DFT results

r2SCAN+rVV10 gives TcTl2Br2Cl4 (space group I4/mmm, tetragonal) a Neel temperature of 18 K, a mean field temperature of 34 K, a Curie Weiss temperature of -87 K, a magnon bandwidth of 10 meV, a fastest magnon speed of 7.9 km/s and a slowest magnon speed of 1.9 km/s.